Calculated properties

HSE06 (partly with r2SCAN force constants) + T-matrix and Boltzmann transport run on C in Fd-3m, interstitial Fe, neutral, 2 unpaired electrons, 1e20 defects/cm³ (remark: the same calculation in r2SCAN missed its lab check; leaves out scattering by the defect's spin or reorientation; from a small supercell, whose images affect the defect strongly) finished: mean phonon-defect scattering rate (4 THz) = 5.3 ns⁻¹, mean phonon-defect scattering rate (6 THz) = 340 ns⁻¹, mean phonon-defect scattering rate (8 THz) = 470 ns⁻¹, mean phonon-defect scattering rate (12 THz) = 170 ns⁻¹, mean phonon-defect scattering rate (16 THz) = 210 ns⁻¹, mean phonon-defect scattering rate (24 THz) = 210 ns⁻¹
HSE06 (partly with r2SCAN force constants) + T-matrix and Boltzmann transport run on 3C-SiC in F-43m, interstitial Na, charge +1, no free-carrier scattering, 1e20 defects/cm³ (remark: the same calculation in r2SCAN missed its lab check on dopants that give free carriers; the defect's scattering is probably a little low) finished: mean phonon-defect scattering rate (2 THz) = 0.15 ns⁻¹, mean phonon-defect scattering rate (3 THz) = 0.90 ns⁻¹, mean phonon-defect scattering rate (4 THz) = 3.5 ns⁻¹, mean phonon-defect scattering rate (6 THz) = 30 ns⁻¹, mean phonon-defect scattering rate (8 THz) = 110 ns⁻¹, mean phonon-defect scattering rate (12 THz) = 210 ns⁻¹
r2SCAN + T-matrix and Boltzmann transport run on α-Al2O3 in R-3c, K on Al's site, charge -2, K relaxed off the site, no free-carrier scattering, 1e20 defects/cm³ (remark: this method missed its lab check on dopants that give free carriers; the defect's scattering is probably a little low) finished: mean phonon-defect scattering rate (2 THz) = 1.1 ns⁻¹, mean phonon-defect scattering rate (3 THz) = 6.5 ns⁻¹, mean phonon-defect scattering rate (4 THz) = 47 ns⁻¹, mean phonon-defect scattering rate (6 THz) = 190 ns⁻¹, mean phonon-defect scattering rate (8 THz) = 180 ns⁻¹, mean phonon-defect scattering rate (12 THz) = 230 ns⁻¹
HSE06 (partly with r2SCAN force constants) + T-matrix and Boltzmann transport run on zinc blende aluminum monophosphide in F-43m, #216, point defect Sb_Al, defect charge +2, concentration 1e20 cm⁻³, carrier-phonon scattering not included (remark: the same calculation in r2SCAN missed its lab check on dopants that give free carriers; the defect's scattering is probably a little low) finished: mean phonon-defect scattering rate (1 THz) = 0.53 ns⁻¹, mean phonon-defect scattering rate (1.5 THz) = 3.9 ns⁻¹, mean phonon-defect scattering rate (2 THz) = 23 ns⁻¹, mean phonon-defect scattering rate (3 THz) = 210 ns⁻¹, mean phonon-defect scattering rate (4 THz) = 93 ns⁻¹, mean phonon-defect scattering rate (6 THz) = 60 ns⁻¹
r2SCAN + T-matrix and Boltzmann transport run on zinc-blende BP in F-43m, As on P's site, neutral, 1e20 defects/cm³ (remark: this method missed its lab check) finished: mean phonon-defect scattering rate (1.5 THz) = 0.076 ns⁻¹, mean phonon-defect scattering rate (2 THz) = 0.26 ns⁻¹, mean phonon-defect scattering rate (3 THz) = 1.8 ns⁻¹, mean phonon-defect scattering rate (4 THz) = 9.7 ns⁻¹, mean phonon-defect scattering rate (6 THz) = 210 ns⁻¹, mean phonon-defect scattering rate (8 THz) = 86 ns⁻¹
HSE06 (partly with r2SCAN force constants) + T-matrix and Boltzmann transport run on wurtzite gallium mononitride, point defect Cl_N, defect charge +2, concentration 1e20 cm⁻³, carrier-phonon scattering not included (remark: the same calculation in r2SCAN missed its lab check on dopants that give free carriers; the defect's scattering is probably a little low) finished: mean phonon-defect scattering rate (1 THz) = 0.059 ns⁻¹, mean phonon-defect scattering rate (1.5 THz) = 0.35 ns⁻¹, mean phonon-defect scattering rate (2 THz) = 1.4 ns⁻¹, mean phonon-defect scattering rate (3 THz) = 39 ns⁻¹, mean phonon-defect scattering rate (4 THz) = 97 ns⁻¹, mean phonon-defect scattering rate (6 THz) = 75 ns⁻¹
r2SCAN + T-matrix and Boltzmann transport run on bromellite (beryllium monoxide), point defect Mg_Be, charge state 0, 1×10²⁰ defects per cm³ (remark: this method missed its lab check) finished: mean phonon-defect scattering rate (3 THz) = 1.0 ns⁻¹, mean phonon-defect scattering rate (4 THz) = 4.9 ns⁻¹, mean phonon-defect scattering rate (6 THz) = 110 ns⁻¹, mean phonon-defect scattering rate (8 THz) = 190 ns⁻¹, mean phonon-defect scattering rate (12 THz) = 73 ns⁻¹, mean phonon-defect scattering rate (16 THz) = 58 ns⁻¹
PBEsol (partly with r2SCAN force constants) + T-matrix and Boltzmann transport run on wurtzite aluminium nitride in P6_3mc, #186, point defect Ba_Al, defect charge -1, concentration 1e20 cm⁻³, carrier-phonon scattering not included (remark: the same calculation in r2SCAN missed its lab check on dopants that give free carriers; the defect's scattering is probably a little low; from a small supercell, whose images affect the defect strongly) finished: mean phonon-defect scattering rate (2 THz) = 51 ns⁻¹, mean phonon-defect scattering rate (3 THz) = 300 ns⁻¹, mean phonon-defect scattering rate (4 THz) = 110 ns⁻¹, mean phonon-defect scattering rate (6 THz) = 87 ns⁻¹, mean phonon-defect scattering rate (8 THz) = 130 ns⁻¹, mean phonon-defect scattering rate (12 THz) = 130 ns⁻¹
PBEsol (partly with r2SCAN force constants) + T-matrix and Boltzmann transport run on zinc blende gallium(III) antimonide in F-43m, #216, point defect Ge_Ga, defect charge +1, concentration 1e20 cm⁻³, carrier-phonon scattering not included (remark: the same calculation in r2SCAN missed its lab check on dopants that give free carriers; the defect's scattering is probably a little low; the change in the bonds probably reaches beyond the atoms calculated; the host's gap nearly or wholly closes in this functional) finished: mean phonon-defect scattering rate (0.5 THz) = 0.0031 ns⁻¹, mean phonon-defect scattering rate (1 THz) = 0.085 ns⁻¹, mean phonon-defect scattering rate (1.5 THz) = 6.9 ns⁻¹, mean phonon-defect scattering rate (2 THz) = 4.5 ns⁻¹, mean phonon-defect scattering rate (3 THz) = 0.78 ns⁻¹
HSE06 (partly with r2SCAN force constants) + T-matrix and Boltzmann transport run on rhombohedral ZnInGaO4 (IGZO) in R3m, #160, vacant O lattice site, 1×10²⁰ cm⁻³ neutral defects on Ga1In3-coordinated oxygen sites of the ordered structure (remark: the same calculation in r2SCAN missed its lab check; the real, disordered material conducts heat much less well; a lower structure may have been missed; this charge state may not be the stable one) finished: mean phonon-defect scattering rate (0.5 THz) = 0.062 ns⁻¹, mean phonon-defect scattering rate (1 THz) = 1.1 ns⁻¹, mean phonon-defect scattering rate (1.5 THz) = 8.6 ns⁻¹, mean phonon-defect scattering rate (2 THz) = 120 ns⁻¹, mean phonon-defect scattering rate (3 THz) = 59 ns⁻¹, mean phonon-defect scattering rate (4 THz) = 87 ns⁻¹
PBEsol (partly with r2SCAN force constants) + T-matrix and Boltzmann transport run on cubic gallium monoarsenide, point defect Al_Ga, charge state 0, 1×10²⁰ defects per cm³ (remark: the same calculation in r2SCAN missed its lab check) finished: mean phonon-defect scattering rate (0.5 THz) = 0.0053 ns⁻¹, mean phonon-defect scattering rate (1 THz) = 0.10 ns⁻¹, mean phonon-defect scattering rate (1.5 THz) = 0.80 ns⁻¹, mean phonon-defect scattering rate (2 THz) = 5.7 ns⁻¹, mean phonon-defect scattering rate (3 THz) = 31 ns⁻¹, mean phonon-defect scattering rate (4 THz) = 4.7 ns⁻¹
r2SCAN + T-matrix and Boltzmann transport run on diamond-cubic Ge in Fd-3m, Bi on Ge's site, charge +1, no free-carrier scattering, 1e20 defects/cm³ (remark: this method missed its lab check on dopants that give free carriers) finished: mean phonon-defect scattering rate (0.5 THz) = 0.049 ns⁻¹, mean phonon-defect scattering rate (1 THz) = 1.4 ns⁻¹, mean phonon-defect scattering rate (1.5 THz) = 62 ns⁻¹, mean phonon-defect scattering rate (2 THz) = 61 ns⁻¹, mean phonon-defect scattering rate (3 THz) = 37 ns⁻¹, mean phonon-defect scattering rate (4 THz) = 13 ns⁻¹
PBEsol (partly with r2SCAN force constants) + T-matrix and Boltzmann transport run on β-trisilicon tetranitride, point defect Fe_Si, defect density 1e20 cm-3, -2 charge state, 4 unpaired spins, electron-phonon scattering not included (remark: the same calculation in r2SCAN missed its lab check on dopants that give free carriers; the defect's scattering is probably a little low; leaves out scattering by the defect's spin or reorientation; this method makes the pure crystal's conductivity far too high; sensitive to a small gap between the defect's levels) finished: mean phonon-defect scattering rate (2 THz) = 2.9 ns⁻¹, mean phonon-defect scattering rate (3 THz) = 130 ns⁻¹, mean phonon-defect scattering rate (4 THz) = 120 ns⁻¹, mean phonon-defect scattering rate (6 THz) = 210 ns⁻¹, mean phonon-defect scattering rate (8 THz) = 180 ns⁻¹, mean phonon-defect scattering rate (12 THz) = 140 ns⁻¹
HSE06 (partly with r2SCAN force constants) + T-matrix and Boltzmann transport run on diamond cubic elemental silicon, point defect Zr_Si, charge state 0, optimized geometry with off-center Zr, 1E20 defects/cc (remark: the same calculation in r2SCAN missed its lab check; from a small supercell, whose images affect the defect strongly) finished: mean phonon-defect scattering rate (1 THz) = 0.41 ns⁻¹, mean phonon-defect scattering rate (1.5 THz) = 2.8 ns⁻¹, mean phonon-defect scattering rate (2 THz) = 20 ns⁻¹, mean phonon-defect scattering rate (3 THz) = 270 ns⁻¹, mean phonon-defect scattering rate (4 THz) = 210 ns⁻¹, mean phonon-defect scattering rate (6 THz) = 150 ns⁻¹
HSE06 (partly with r2SCAN force constants) + T-matrix and Boltzmann transport run on beta-gallium sesquioxide, point defect W_Ga, Ga_oct site, charge state +3, n_def = 1 × 10²⁰ cm⁻³, scattering by free carriers not included (remark: the same calculation in r2SCAN missed its lab check on dopants that give free carriers; the defect's scattering is probably a little low; the change in the bonds probably reaches beyond the atoms calculated) finished: mean phonon-defect scattering rate (1.5 THz) = 440 ns⁻¹, mean phonon-defect scattering rate (2 THz) = 180 ns⁻¹, mean phonon-defect scattering rate (3 THz) = 170 ns⁻¹, mean phonon-defect scattering rate (4 THz) = 140 ns⁻¹, mean phonon-defect scattering rate (6 THz) = 130 ns⁻¹
PBEsol (partly with r2SCAN force constants) + T-matrix and Boltzmann transport run on zinc-blende GaP in F-43m, O on P's site, charge -1, no free-carrier scattering, 1e20 defects/cm³ (remark: the same calculation in r2SCAN missed its lab check on dopants that give free carriers; the defect's scattering is probably a little low; from a small supercell, whose images affect the defect strongly) finished: mean phonon-defect scattering rate (0.5 THz) = 0.043 ns⁻¹, mean phonon-defect scattering rate (1 THz) = 0.81 ns⁻¹, mean phonon-defect scattering rate (1.5 THz) = 6.6 ns⁻¹, mean phonon-defect scattering rate (2 THz) = 50 ns⁻¹, mean phonon-defect scattering rate (3 THz) = 71 ns⁻¹